Simulation summary

Crystal & Symmetry & Case & Theory & Remark & Result \\
\hline
Ru & Fm$\bar{3}$m, No. 225 & H interstitial at the (111) intrinsic stacking fault & r²SCAN (VASP) & not checked against measurements & ΔE$_{seg}$, most favourable site in the fault, negative values favouring segregation 0.147 eV; ΔE$_{seg}$ (most favorable site near the fault, negative = segregation favored) 0.018 eV \\
bare W(110) versus amorphous Si3N4 with 4.3 NH2 and 4.3 NH per nm² & - & initial uptake of MoCl5 after the inhibitor CF3COOH (100 Pa; a full layer wherever it stays), precursor at 10 Pa & transition-state theory on rev-vdW-DF2//r²SCAN+rVV10 (no better than guessing on published processes) & this method missed its lab check on sticking probabilities; first steps on ideal surfaces, not a film's selectivity; one patch of a glass that a learned potential made; the limits are for a further step that takes 1 s or no time; the slab has a lower form; this approach missed its lab check on selectivity; uptake on Si3N4 is rough; uptake on W(110) is rough & lower estimate of log10 of the relative uptake rate, W(110) vs. Si$_{3}$N$_{4}$, at T = 250 °C 19.6; lower estimate of log10 of the relative uptake rate, W(110) vs. Si$_{3}$N$_{4}$, at T = 400 °C 12.6; upper limit of log10 of the uptake rate on W(110) over that on Si$_{3}$N$_{4}$ at 250 °C 22.5; upper limit of log10 of the uptake rate on W(110) over that on Si$_{3}$N$_{4}$ at 400 °C 18.8 \\
the aqueous equilibrium [MoO2(C2O4)(H2O)2] ⇌ [MoO2(C2O4)(OH)(H2O)]⁻ + H⁺ & - & ligand, in any protonation state: oxalate & r²SCAN-D4/SMD//B3LYP-D4 with 12 explicit outer waters & the same calculation in ωB97M-V/SMD missed its lab check; the method's mean absolute error on like measurements is 2.6 log units & acidity constant pK_a at 25 °C -2.6 \\
hydroxylated monoclinic HfO$_{2}$ ($\bar{1}$11) facet with 2.3 terminal OH and 2.3 μ-OH groups per nm² & - & O atom (bonded to H and P; donating an H bond to O; O-P 1.56 Å) of intact adsorbed BuPO3H2, adsorption density 0.76 nm⁻² & PBEsol ΔSCF on r²SCAN+rVV10 geometries & not checked against measurements; at best metastable, as a reacted form is lower & core-level O 1s binding-energy shift (relative to O bonded to H and P in gaseous BuPO3H2) -1.66 eV \\
nitrogen substituting for oxygen in amorphous indium gallium zinc oxide (In:Ga:Zn = 10:1:1) & - & O site originally coordinated by three In atoms at 2.09, 2.15 and 2.18 Å & HISS & a learned potential made the glass; not checked against measurements, and a related check on crystals missed; a single hole may be bound too weakly; one site in one model & donor ionization energy (1+/0) 1.17 eV; acceptor level (0/1-) below E$_{c}$ 0.45 eV; donor level (1+/0) above E$_{v}$ 1.81 eV; acceptor ionization energy (0/1-) 2.53 eV \\
CN on CsCl-type RuSi(110) with mixed Ru/Si termination & - & surface cell area 0.97 nm² & RPBE//rev-vdW-DF2 & not checked against measurements; the surface itself rearranges; lies above a mixture of thinner and denser layers in rev-vdW-DF2 & average formation energy per adsorbate at a coverage of 7.2 nm⁻², relative to gas-phase CH$_{4}$, NH$_{3}$ and H$_{2}$ 3.41 eV; average formation energy per adsorbate at a coverage of 9.3 nm⁻², relative to gas-phase CH$_{4}$, NH$_{3}$ and H$_{2}$ 3.63 eV; average formation energy per adsorbate at a coverage of 10.3 nm⁻², relative to gas-phase CH$_{4}$, NH$_{3}$ and H$_{2}$ 3.76 eV \\
Mn at the Σ5 symmetric tilt grain boundary on the (310) plane with [001] tilt axis in fcc Rh & - & Rh substitutional site, 0.6 Å off the boundary plane, 1 solute/0.91 nm² & r2SCAN & this method missed its lab check & energy change on moving the solute from a substitutional site in bulk Rh to the segregation site 0.10 eV \\
amorphous mixed oxide of indium, gallium and zinc in the atomic proportions 2:2:1 & - & O atom (bonded to 1 In and 3 Ga at 1.90 to 2.29 Å), melt-quench model no. 5, without defects & r2SCAN & such values missed their lab check; a learned potential made the glass & C_Q(¹⁷O) -1.49 MHz; electric-field-gradient (EFG) asymmetry η 0.29 \\
gas-phase dissociative ionization e⁻ + (CH2SiH2)2 → C2H7Si2⁺ (SMILES [CH]1[SiH2]C[SiH2]1) (rearranged) + H + 2 e⁻ & - & parent molecule: 1,3-disilacyclobutane & CCSD(T)//ωB97X-D3(BJ) & not checked against measurements & thermodynamic threshold (T = 0 K) 10.74 eV \\
CsCl-type RuAl(110) + 15.9 O/nm² (random deposition, annealed) & - & mean over 2 configurations, 101 Å² surface unit cell & r2SCAN & not checked against measurements & share of surface-reflected electrons that conserve k∥ 0.49; interband reflection probability of electrons 0.43 \\
AlMe2Cl adsorbed on fluorinated rutile GeO2(110), with 5.6 terminal F and 5.6 bridging F per nm² & - & coverage 0.93 per nm², reacted: AlC2H6FCl (with F from the surface, on F), 1 Al-C bond opened and 1 C-C bond formed & r²SCAN+rVV10 & not checked against measurements; electrons probably enter the slab's conduction band, so it's sensitive to the cell and method; depends on the slab's thickness; counts from the monomer, though the vapour can be largely dimers; other products may be lower & reactive adsorption energy relative to the gas-phase molecule (negative = exothermic) -1.50 eV \\
amorphous InGaZnO$_{4}$ & - & Zn atom (bonded to 3 O; 2.84 Å from the defect) at interstitial H (charge +1; as a hydroxyl; nearest metals In at 2.6 Å, Ga at 2.7 Å, Zn at 2.7 Å, Zn at 2.8 Å and Ga at 3.0 Å) & r2SCAN & not checked against measurements; a learned potential made the glass; without the cell's charged background, about 0.2 eV higher per unit of positive charge; with the core hole its sign may differ & initial-state Zn 1s core-level binding energy shift relative to the Zn average in the defect-free film 0.66 eV; Zn 1s binding energy shift without final-state effects, relative to the same atom in the absence of the defect -0.15 eV \\